Relaxed structures from a DFT study of these cases:
- tris(dimethylamino)silane adsorbed on a full inhibitor layer of butanethiol (bound by BuSH → C4H9S* + ½ H2; 6.1 per nm²) on bare Cu(111)
- the reaction SiH(NMe2)3 → Si(NMe2)3* + H* (SiH(NMe2)3 = tris(dimethylamino)silane) at a full inhibitor layer of butanethiol (bound by BuSH → C4H9S* + ½ H2; 6.1 per nm²) on bare Cu(111)
- the reaction [C4H9S]* + SiH(NMe2)3 → NMe2* + [C4H9S]SiH(NMe2)2 (SiH(NMe2)3 = tris(dimethylamino)silane) at a full inhibitor layer of butanethiol (bound by BuSH → C4H9S* + ½ H2; 6.1 per nm²) on bare Cu(111)
- tris(dimethylamino)silane adsorbed on a full inhibitor layer of butanethiol (bound by BuSH → C4H9S* + ½ H2; 6.1 per nm²), less one molecule per cell, on bare Cu(111)
- the reaction [C4H9S]* + SiH(NMe2)3 → NMe2* + [C4H9S]SiH(NMe2)2 (SiH(NMe2)3 = tris(dimethylamino)silane) at a full inhibitor layer of butanethiol (bound by BuSH → C4H9S* + ½ H2; 6.1 per nm²), less one molecule per cell, on bare Cu(111)
- the reaction SiH(NMe2)3 → Si(NMe2)3* + H* (SiH(NMe2)3 = tris(dimethylamino)silane) at a full inhibitor layer of butanethiol (bound by BuSH → C4H9S* + ½ H2; 6.1 per nm²), less one molecule per cell, on bare Cu(111)

They can include metastable forms and reference structures, such as a clean host or a free molecule. Learned potentials proposed many of the starting structures, and made any amorphous part.

A slab (C38Cu108H91N3S8Si), relaxed in r2SCAN+rVV10 with the first 54 atoms held:
249
Lattice="13.0813 0 0 -6.5407 11.3288 0 0 0 32.5" pbc="T T F"
Cu 2.907 0 6
Cu 7.267 0 6
Cu 11.628 0 6
Cu 0.727 1.259 6
Cu 5.087 1.259 6
Cu 9.448 1.259 6
Cu -1.454 2.518 6
Cu 2.907 2.518 6
Cu 7.267 2.518 6
Cu 0.727 3.776 6
Cu 5.087 3.776 6
Cu 9.448 3.776 6
Cu -1.454 5.035 6
Cu 2.907 5.035 6
Cu 7.267 5.035 6
Cu -3.634 6.294 6
Cu 0.727 6.294 6
Cu 5.087 6.294 6
Cu -1.454 7.553 6
Cu 2.907 7.553 6
Cu 7.267 7.553 6
Cu -3.634 8.811 6
Cu 0.727 8.811 6
Cu 5.087 8.811 6
Cu -5.814 10.07 6
Cu -1.453 10.07 6
Cu 2.907 10.07 6
Cu 1.454 0 8.056
Cu 5.814 0 8.056
Cu 10.174 0 8.056
Cu -0.727 1.259 8.056
Cu 3.634 1.259 8.056
Cu 7.994 1.259 8.056
Cu 1.454 2.518 8.056
Cu 5.814 2.518 8.056
Cu 10.174 2.518 8.056
Cu -0.727 3.776 8.056
Cu 3.634 3.776 8.056
Cu 7.994 3.776 8.056
Cu -2.907 5.035 8.056
Cu 1.454 5.035 8.056
Cu 5.814 5.035 8.056
Cu -0.727 6.294 8.056
Cu 3.634 6.294 8.056
Cu 7.994 6.294 8.056
Cu -2.907 7.553 8.056
Cu 1.454 7.553 8.056
Cu 5.814 7.553 8.056
Cu -5.087 8.811 8.056
Cu -0.727 8.811 8.056
Cu 3.634 8.811 8.056
Cu -2.907 10.07 8.056
Cu 1.454 10.07 8.056
Cu 5.814 10.07 8.056
Cu 2.183 1.24 10.126
Cu 6.531 1.244 10.138
Cu 10.879 1.255 10.137
Cu -0.004 2.487 10.095
Cu 4.365 2.515 10.113
Cu 8.715 2.527 10.099
Cu 2.191 3.747 10.081
Cu 10.883 3.748 10.088
Cu 6.534 3.755 10.102
Cu -0.026 5.015 10.073
Cu 4.376 5.026 10.108
Cu 8.698 5.028 10.138
Cu -2.183 6.277 10.118
Cu 2.189 6.298 10.09
Cu 6.533 6.309 10.103
Cu -0.005 7.539 10.071
Cu 4.36 7.534 10.112
Cu 8.708 7.53 10.081
Cu -2.179 8.793 10.117
Cu 2.178 8.801 10.141
Cu 6.521 8.812 10.129
Cu -4.35 10.057 10.112
Cu 0.006 10.06 10.101
Cu 4.359 10.081 10.098
Cu -2.173 11.307 10.099
Cu 2.179 11.313 10.098
Cu 6.536 11.308 10.091
Cu 7.269 2.558 12.144
Cu 0.756 3.752 12.071
Cu -1.421 4.975 12.142
Cu 2.902 5.011 12.081
Cu 7.229 5.058 12.146
Cu 0.747 6.224 12.067
Cu -3.62 6.281 12.149
Cu 0.739 8.743 12.146
Cu -3.601 8.767 12.132
Cu 5.069 8.829 12.146
Cu -5.786 10.064 12.14
Cu -1.435 10.073 12.147
Cu 2.91 10.098 12.146
Cu 0.73 11.242 12.15
Cu 11.579 0.046 12.165
Cu 0.746 1.25 12.157
Cu 5.088 1.244 12.152
Cu 9.432 1.285 12.152
Cu -1.42 2.519 12.152
Cu 2.892 2.576 12.18
Cu 5.09 3.732 12.182
Cu 9.407 3.824 12.185
Cu 5.091 6.311 12.18
Cu -1.411 7.431 12.151
Cu 2.886 7.441 12.194
Cu 7.218 7.592 12.162
Cu -3.605 11.234 12.157
S 12.979 0.037 13.933
S 3.568 1.232 13.907
S 7.925 1.158 13.915
S 8.633 7.646 13.934
S 3.607 8.701 13.927
S -0.765 8.764 13.915
S 10.808 3.834 13.994
S 5.608 4.938 14.029
H 0.535 4.147 14.389
H 0.555 5.893 14.48
H -1.969 6.126 14.76
H 7.487 3.69 14.902
H 7.796 5.439 14.937
H 9.66 0.015 15.146
H 2.761 4.943 15.143
C 0.592 4.984 15.1
H -0.553 2.049 15.165
C 7.057 4.663 15.155
H 5.25 7.441 15.159
H -3.104 9.214 15.175
H 1.056 9.624 15.231
H -4.824 9.668 15.185
H 5.36 0.379 15.259
C 9.096 0.934 15.334
C 0.128 1.214 15.342
H 1.16 1.572 15.289
H 9.785 1.784 15.296
H 5.294 2.151 15.299
C -1.945 5.158 15.265
H 1.014 7.862 15.269
C 4.785 8.416 15.332
C -4.122 8.84 15.315
H 5.547 9.197 15.253
C 4.695 1.24 15.373
C 0.399 8.76 15.351
C 1.914 4.909 15.835
H -2.796 5.1 15.946
C -0.632 4.947 16
H 1.985 3.975 16.401
H -0.656 3.999 16.549
H 2.023 5.733 16.546
H 11.888 0.135 16.646
H 3.253 0.288 16.646
C 8.325 0.893 16.64
C 6.624 4.724 16.609
H -1.135 8.002 16.649
C -4.291 8.126 16.643
H 7.681 0.007 16.665
C -0.162 0.505 16.652
C 3.889 1.181 16.657
H 7.648 1.753 16.691
H 3.213 2.042 16.698
H -3.612 7.266 16.672
H 3.305 7.668 16.695
H 7.773 7.721 16.713
C 4.038 8.481 16.651
C -0.381 8.799 16.651
H 3.461 9.413 16.692
H -0.936 9.742 16.715
H -6.06 10.95 16.729
H 5.891 3.936 16.817
H -0.549 5.739 16.76
H 6.109 5.674 16.799
H 8.352 3.662 17.347
H 8.525 5.403 17.335
C 7.819 4.597 17.553
H 9.913 0.03 17.808
H 5.485 0.342 17.842
H 1.077 1.809 17.832
H 9.895 1.779 17.815
H -0.619 2.254 17.822
H 1.079 7.701 17.778
C -4.009 9.019 17.847
H 5.718 9.197 17.794
H -2.974 9.373 17.8
H -4.639 9.913 17.796
C 9.245 0.897 17.857
C 4.768 1.169 17.906
C 0.061 1.396 17.87
H 5.372 2.084 17.932
H 5.504 7.458 17.858
C 4.959 8.41 17.867
C 0.522 8.641 17.87
H 1.279 9.433 17.872
H 3.484 3.926 18.177
H 3.662 5.662 18.423
H 1.035 4.114 18.691
C 3.649 4.695 18.944
C 7.421 4.663 19.02
H 1.208 5.852 18.954
H 3.392 0.118 19.214
C -0.143 0.657 19.186
C 8.477 0.881 19.173
C 3.958 1.053 19.19
H 6.906 5.603 19.235
H -3.648 7.391 19.235
H -0.979 7.84 19.215
C -4.253 8.299 19.167
C 4.198 8.551 19.18
C -0.252 8.656 19.18
H 3.657 9.501 19.221
H 11.921 0.264 19.262
H 7.82 1.751 19.25
H 3.24 1.873 19.281
H 6.741 3.849 19.287
H 3.462 7.75 19.299
H 7.78 8.004 19.26
H -0.805 9.593 19.302
H -5.997 11.139 19.272
H 1.309 11.318 19.253
H 4.628 4.529 19.388
C 1.293 4.871 19.443
H 8.29 4.599 19.679
H 9.151 0.893 20.032
H 0.031 1.312 20.043
N 2.628 4.669 19.97
H 0.413 8.546 20.04
H 4.872 8.516 20.039
H -4.004 8.93 20.023
H 4.6 1.081 20.073
H 0.556 4.827 20.245
H 6.156 5.589 21.435
H 4.545 6.314 21.386
H 1.876 6.729 21.419
Si 2.893 4.103 21.569
H 2.62 2.665 21.848
H 6.33 3.13 21.933
N 4.568 4.284 21.901
C 5.173 5.599 21.922
C 1.497 6.377 22.379
H 0.418 6.583 22.415
H 4.869 2.305 22.503
C 5.396 3.26 22.497
N 1.758 4.962 22.534
H 5.317 5.972 22.947
H 1.971 6.973 23.173
H 5.67 3.504 23.533
C 1.303 4.441 23.805
H 1.493 3.368 23.865
H 0.224 4.599 23.926
H 1.804 4.923 24.657

A slab (C32Cu108H72S8), relaxed in r2SCAN+rVV10 with the first 54 atoms held:
220
Lattice="13.0813 0 0 -6.5407 11.3288 0 0 0 27.5" pbc="T T F"
Cu 2.907 0 6
Cu 7.267 0 6
Cu 11.628 0 6
Cu 0.727 1.259 6
Cu 5.087 1.259 6
Cu 9.448 1.259 6
Cu -1.454 2.518 6
Cu 2.907 2.518 6
Cu 7.267 2.518 6
Cu 0.727 3.776 6
Cu 5.087 3.776 6
Cu 9.448 3.776 6
Cu -1.454 5.035 6
Cu 2.907 5.035 6
Cu 7.267 5.035 6
Cu -3.634 6.294 6
Cu 0.727 6.294 6
Cu 5.087 6.294 6
Cu -1.454 7.553 6
Cu 2.907 7.553 6
Cu 7.267 7.553 6
Cu -3.634 8.811 6
Cu 0.727 8.811 6
Cu 5.087 8.811 6
Cu -5.814 10.07 6
Cu -1.453 10.07 6
Cu 2.907 10.07 6
Cu 1.454 0 8.055
Cu 5.814 0 8.055
Cu 10.174 0 8.055
Cu -0.727 1.259 8.055
Cu 3.634 1.259 8.055
Cu 7.994 1.259 8.055
Cu 1.454 2.518 8.055
Cu 5.814 2.518 8.055
Cu 10.174 2.518 8.055
Cu -0.727 3.776 8.055
Cu 3.634 3.776 8.055
Cu 7.994 3.776 8.055
Cu -2.907 5.035 8.055
Cu 1.454 5.035 8.055
Cu 5.814 5.035 8.055
Cu -0.727 6.294 8.055
Cu 3.634 6.294 8.055
Cu 7.994 6.294 8.055
Cu -2.907 7.553 8.055
Cu 1.454 7.553 8.055
Cu 5.814 7.553 8.055
Cu -5.087 8.811 8.055
Cu -0.727 8.811 8.055
Cu 3.634 8.811 8.055
Cu -2.907 10.07 8.055
Cu 1.454 10.07 8.055
Cu 5.814 10.07 8.055
Cu 2.183 1.238 10.125
Cu 6.531 1.245 10.139
Cu 10.881 1.259 10.134
Cu -0.002 2.489 10.097
Cu 4.363 2.513 10.106
Cu 8.714 2.529 10.099
Cu 2.19 3.747 10.083
Cu 10.883 3.75 10.092
Cu 6.535 3.757 10.1
Cu -0.026 5.015 10.078
Cu 4.373 5.027 10.108
Cu 8.697 5.028 10.143
Cu -2.18 6.275 10.122
Cu 2.188 6.298 10.091
Cu 6.535 6.307 10.103
Cu -0.004 7.539 10.073
Cu 4.359 7.537 10.105
Cu 8.709 7.527 10.082
Cu -2.179 8.789 10.119
Cu 2.178 8.804 10.137
Cu 6.521 8.81 10.129
Cu -4.35 10.053 10.114
Cu 0.007 10.061 10.102
Cu 4.359 10.085 10.095
Cu -2.174 11.304 10.096
Cu 2.178 11.316 10.098
Cu 6.538 11.308 10.09
Cu 5.083 1.238 12.147
Cu 9.44 1.29 12.146
Cu 7.267 2.559 12.148
Cu 0.759 3.757 12.083
Cu 2.901 5.011 12.088
Cu 0.748 6.222 12.078
Cu 0.747 8.748 12.141
Cu -3.603 8.759 12.135
Cu 5.066 8.834 12.143
Cu -5.786 10.063 12.14
Cu -1.436 10.067 12.144
Cu 2.909 10.109 12.141
Cu 11.581 0.048 12.158
Cu 0.749 1.254 12.157
Cu -1.414 2.521 12.155
Cu 2.891 2.575 12.173
Cu 5.085 3.72 12.163
Cu 9.411 3.823 12.19
Cu -1.414 4.971 12.155
Cu 7.231 5.057 12.161
Cu -3.614 6.276 12.153
Cu 5.088 6.323 12.163
Cu -1.408 7.429 12.158
Cu 2.885 7.441 12.187
Cu 7.22 7.595 12.164
Cu -3.605 11.226 12.155
Cu 0.725 11.248 12.155
S 12.982 0.042 13.924
S 3.551 1.224 13.9
S 7.965 1.155 13.912
S 8.634 7.612 13.938
S 3.578 8.718 13.912
S -0.73 8.752 13.91
S 10.81 3.817 14.005
S 5.628 4.943 13.981
H 0.563 4.035 14.575
H 0.639 5.774 14.669
H -1.893 6.108 14.753
H 7.464 3.765 15.027
H 7.66 5.528 15.141
H 5.254 7.476 15.117
H -4.742 9.682 15.134
H 5.299 0.257 15.231
H -0.518 2.034 15.199
H 5.381 2.028 15.235
H -3.051 9.132 15.179
H 3.094 11.282 15.169
C 9.11 0.897 15.344
C 4.709 1.172 15.339
H 9.835 1.716 15.306
C 6.951 4.703 15.258
C 0.589 4.868 15.29
C -1.953 5.148 15.273
H 1.012 7.804 15.279
C 4.761 8.432 15.31
C -4.092 8.819 15.299
H 5.502 9.235 15.251
H 1.069 9.567 15.281
C 0.129 1.17 15.371
H 1.174 1.493 15.353
C 0.403 8.705 15.369
H 2.737 4.697 15.517
H -2.849 5.149 15.899
C 1.842 4.751 16.143
C -0.703 4.881 16.095
H 11.803 0.154 16.633
H 3.192 0.388 16.637
C 8.32 0.902 16.64
C 3.921 1.208 16.635
H -0.81 3.933 16.634
C 6.333 4.697 16.645
H -1.146 7.921 16.633
C -4.336 8.145 16.636
C 4.01 8.444 16.629
H 7.632 0.049 16.66
C -0.219 0.438 16.653
H 7.688 1.796 16.674
H 3.345 2.139 16.675
H 5.643 3.85 16.74
H -3.715 7.243 16.699
H 3.311 7.601 16.657
H 7.703 7.807 16.687
C -0.402 8.726 16.653
H 3.396 9.351 16.688
H -0.971 9.662 16.706
H -6.195 10.829 16.694
H 1.806 3.849 16.762
H 1.95 5.607 16.817
H 5.72 5.597 16.771
H -0.645 5.665 16.865
H 8.008 3.748 17.62
H 8.063 5.498 17.636
C 7.387 4.643 17.748
H 5.387 0.176 17.83
H 9.908 1.72 17.84
H 5.553 7.484 17.787
H 1.033 7.641 17.829
C 4.938 8.389 17.839
C -4.03 9.043 17.831
H 5.634 9.233 17.799
H -2.978 9.346 17.799
H -4.612 9.966 17.754
H 3.304 11.299 17.841
C 9.218 0.868 17.873
C 4.807 1.104 17.872
C 0.075 1.259 17.905
H 1.122 1.582 17.884
H 5.544 1.914 17.862
H -0.528 2.173 17.891
C 0.475 8.582 17.893
H 1.229 9.377 17.9
C 6.773 4.655 19.141
H 7.741 0.04 19.232
H 11.836 0.175 19.247
H 3.272 0.341 19.202
C -0.199 0.487 19.19
C 8.424 0.892 19.173
C 4.002 1.154 19.164
H 7.821 1.801 19.246
H 3.451 2.095 19.244
H 3.521 7.539 19.246
H -1.064 7.807 19.209
H 7.691 8.089 19.223
C -4.332 8.354 19.155
C 4.175 8.411 19.157
C -0.331 8.618 19.184
H 3.544 9.301 19.232
H -6.126 10.912 19.245
H 6.107 3.8 19.287
H 6.182 5.561 19.298
H -3.755 7.43 19.254
H -0.88 9.559 19.283
H 7.539 4.618 19.919
H 9.08 0.855 20.046
H 4.645 1.067 20.042
H 4.852 8.412 20.014
H -4.088 8.992 20.007
H 0.02 1.09 20.073
H 0.312 8.514 20.06
